DFT results

According to r²SCAN, the jump of one solute Nb atom into a neighboring Cu vacancy in Cu (space group Fm-3m, No. 225) (2.53 Å jump with fractional vector 0, 0.5, 0.5) (remark: not checked against measurements; may depend on the cell's size) has a migration barrier of 0.38 eV.
According to RPBE, the jump of one host Ti atom into a neighboring Ti vacancy in Si3Ti5 (space group P63/mcm, No. 193) (3.16 Å jump with fractional vector 0, 0.25, 0.5, from the 6g Ti site to an equivalent one) (remark: not checked against measurements; not relaxed in its magnetic state) has a migration barrier of 1.98 eV.
At the RPBE level, the jump of one solute Ta atom into a neighboring Al vacancy in Al (space group Fm-3m, No. 225) (2.83 Å jump with fractional vector 0, 0.5, 0.5) (remark: not checked against measurements) shows a migration barrier of 1.66 eV.
According to r²SCAN, the jump of one host W atom into a neighboring W vacancy in W5Si3 (space group I4/mcm) (2.87 Å jump with fractional vector 0.15, 0, -0.5, from the 16k W site to an equivalent one) (remark: not checked against measurements) has a migration barrier of 3.45 eV.
According to GGA-PBEsol, the jump of one host Al atom into a neighboring Al vacancy in AlMo3 (space group Pm-3n, No. 223) (4.28 Å jump with fractional vector 0.5, 0.5, 0.5) (remark: not checked against measurements) has a migration barrier of 7.84 eV.
At the r²SCAN level, the jump of one host Ir atom into a neighboring Ir vacancy in IrSi (space group Pnma, No. 62) (2.83 Å jump with fractional vector -0.5, 0, 0.09) (remark: not checked against measurements; the crystal distorts easily, so it may depend on the cell; may depend on the cell's size; another atom leaves its site on the way) shows a migration barrier of 2.76 eV.
According to RPBE, the jump of one host Al atom into a neighboring Al vacancy in Al3Zr (space group Pm-3m) (2.89 Å jump with fractional vector 0.5, 0.5, 0) (remark: not checked against measurements) has a migration barrier of 0.88 eV.
According to r²SCAN, the jump of one host Si atom into a neighboring Si vacancy in Ni2Si (space group Pnma, No. 62) (3.11 Å jump with fractional vector -0.5, 0, 0.27) (remark: not checked against measurements; may depend on the cell's size) has a migration barrier of 2.16 eV.
According to r²SCAN, the jump of one solute Pt atom into a neighboring Au vacancy in Au (space group Fm-3m) (2.92 Å jump with fractional vector 0, 0.5, 0.5) (remark: not checked against measurements) has a migration barrier of 0.98 eV.
At the RPBE level, the jump of one host Re atom into a neighboring Re vacancy in AlRe2 (space group I4/mmm, No. 139) (2.62 Å jump with fractional vector -0.5, 0.5, -0.16) (remark: not checked against measurements; not relaxed in its magnetic state) shows a migration barrier of 1.94 eV.
According to r²SCAN, the jump of one host Al atom into a neighboring Al vacancy in Al6Re (space group Cmcm, No. 63) (2.66 Å jump with fractional vector 0.35, 0, 0, from the 8e Al site to an equivalent one) (remark: not checked against measurements) has a migration barrier of 0.30 eV.
According to GGA-PBEsol, the jump of one solute Co atom into a neighboring Ru vacancy in Ru (space group P63/mmc, No. 194) (2.7 Å jump with fractional vector 1, 1, 0) (remark: not checked against measurements) has a migration barrier of 1.75 eV.
According to r²SCAN, the jump of one solute Al atom into a neighboring Rh vacancy in Rh (space group Fm-3m, No. 225) (2.69 Å jump with fractional vector 0, 0.5, 0.5) (remark: not checked against measurements) has a migration barrier of 0.73 eV.
At the RPBE level, the jump of one solute Ag atom into a neighboring Nb vacancy in Nb (space group Im-3m, No. 229) (2.86 Å jump with fractional vector 0.5, 0.5, 0.5) (remark: not checked against measurements) shows a migration barrier of 0.81 eV.
According to RPBE, the jump of one host Ru atom into a neighboring Ru vacancy in Ru2Si (space group Pnma) (2.69 Å jump with fractional vector -0.5, 0, -0.08, from the 4c Ru site whose nearest neighbor is Si at 2.45 Å to an equivalent one) (remark: not checked against measurements) has a migration barrier of 1.84 eV.
According to r²SCAN, the jump of one solute Ag atom into a neighboring Ir vacancy in Ir (space group Fm-3m, No. 225) (2.72 Å jump with fractional vector 0, 0.5, 0.5) (remark: not checked against measurements) has a migration barrier of 1.03 eV.
According to r²SCAN, the jump of one host Ir atom into a neighboring Ir vacancy in AlIr (space group Pm-3m, No. 221) (2.99 Å jump with fractional vector 1, 0, 0) (remark: not checked against measurements) has a migration barrier of 5.11 eV.
According to GGA-PBEsol, the jump of one host Cu atom into a neighboring Cu vacancy in Al3Cu2 (space group P-3m1, No. 164) (2.85 Å jump with fractional vector 0.33, 0.67, 0.32) (remark: not checked against measurements; another atom leaves its site on the way; the jump passes through an intermediate minimum) has a migration barrier of 2.13 eV.
According to r²SCAN, the jump of one host Al atom into a neighboring Al vacancy in Al3Ni5 (space group Cmmm, No. 65) (2.78 Å jump with fractional vector 0, -0.28, 0.5, from the 2b Al site to the 4j Al site, with the a axis shorter than b) (remark: not checked against measurements) has a migration barrier of 1.15 eV and an energy barrier for the reverse jump of 1.54 eV.
According to r²SCAN, the jump of one host Rh atom into a neighboring Rh vacancy in RhSi (space group Pnma, No. 62) (3.01 Å jump with fractional vector 0, -0.5, 0.4) (remark: not checked against measurements) has a migration barrier of 3.34 eV.
According to r²SCAN, the jump of one solute Re atom into a neighboring Ag vacancy in Ag (space group Fm-3m) (2.9 Å jump with fractional vector 0, 0.5, 0.5) (remark: not checked against measurements; sensitive to the k-points; not relaxed in its magnetic state) has a migration barrier of 0.89 eV.
At the GGA-PBEsol level, the jump of one host Si atom into a neighboring Si vacancy in NiSi (space group Pnma) (3.16 Å jump with fractional vector -0.5, 0, 0.33) (remark: not checked against measurements) shows a migration barrier of 1.57 eV.
At the GGA-PBEsol level, the jump of one host Pt atom into a neighboring Pt vacancy in Al2Pt (space group Fm-3m, No. 225) (4.18 Å jump with fractional vector 0, 0.5, 0.5) (remark: not checked against measurements; the jump passes through an intermediate minimum) shows a migration barrier of 2.77 eV.
According to RPBE, the jump of one host Sc atom into a neighboring Sc vacancy in ScSi (space group Cmcm, No. 63) (3.49 Å jump with fractional vector -0.5, -0.22, -0.5) (remark: not checked against measurements) has a migration barrier of 2.08 eV.